Simulation summary

Crystal & Space group & System & Functional & Remark & Result \\
\hline
orthorhombic Be$_2$Te$_7$Cl$_6$ & Pnnm & self-trapped hole (STH) & r2SCAN+rVV10 & no self-trapped carrier was found & trapping energy E$_{trap}$ 0.00 eV \\
chalcopyrite ZnSnSb$_2$ & - & self-trapped hole (STH) & r2SCAN+rVV10 & no self-trapped carrier was found & trapping energy E$_{trap}$ 0.00 eV \\
YF3 & P63/m & self-trapped electron & r2SCAN & - & trapping energy E$_{trap}$ 0.99 eV; level position below the CBM 2.73 eV; lattice distortion energy 1.74 eV; hopping energy barrier E$_{hop}$ 0.11 eV \\
orthorhombic ordered InAs$_{0.25}$P$_{0.75}$ & Amm2 & small electron polaron & r2SCAN+rVV10 & no self-trapped carrier was found & trapping energy E$_{trap}$ 0.00 eV \\